Computed values

Q: What does TASK give for interstitially incorporated C close to where the SiO₂ film meets the 4H-SiC(11-20) substrate (0.7 Å into the amorphous SiO2 from interface 2, bonded to 1 C + 1 O at charge +2, bonded to 1 C + 1 O + 1 Si at charge -2) (remark: one site in one model; a metastable level in HSE06; the same calculation in HSE06 missed its lab check)?
A: The transition level above valence band of 4H-SiC (+2/+1) is 1.33 eV and the transition level above valence band of 4H-SiC (+1/0) is 0.12 eV.

Q: What does HSE06 give for a vacancy on the Si site near the Al₂O₃-on-4H-SiC(0001) interface (0.8 Å into the 4H-SiC from interface 1, the Si face, (0001), of 4H-SiC against Al2O3, at a site bonded to 3 C + 1 O) (remark: one site in one model; the defect moves or rebonds away from this site; not converged with the cell's size; this method missed its lab check)?
A: The transition level above valence band of 4H-SiC (+2/-4) is 1.63 eV, the transition level below conduction band of 4H-SiC (+2/-4) is 1.51 eV, the transition level above valence band of amorphous Al2O3 (+2/-4) is 3.23 eV and the transition level below conduction band of amorphous Al2O3 (+2/-4) is 2.21 eV.